## Sc2Co2Ni15 (space group R-3m)
r2SCAN meta-GGA results
net spin moment: 0.6 μ_B/atom

## orthorhombic Hf4 N6 U1 (space group Cmcm, orthorhombic)
r²SCAN+rVV10 results
net spin moment: 0.0 μ_B/atom

## orthorhombic Gd4 Mo4 O11 (space group Pbam, orthorhombic)
r2SCAN meta-GGA results
remark: the magnetic order is undecided
net spin moment: 0.0 μ_B/atom

## monoclinic Ge3 Li1 Sb1 Te5 (space group Cm, monoclinic)
r2SCAN meta-GGA results
net spin moment: 0.0 μ_B/atom

## La2ZnFeO6 (space group R-3)
r2SCAN meta-GGA results
remark: the magnetic order is undecided
net spin moment: 0.0 μ_B/atom

## Ga (space group C2/c)
r2SCAN meta-GGA results
net spin moment: 0.0 μ_B/atom

## tetragonal ordered In0.75Al0.25P (space group I-42m, tetragonal)
HSE06 hybrid DFT results
net spin moment: 0.0 μ_B/atom

## In4Sb3As (space group I-42m)
r²SCAN+rVV10 results
net spin moment: 0.0 μ_B/atom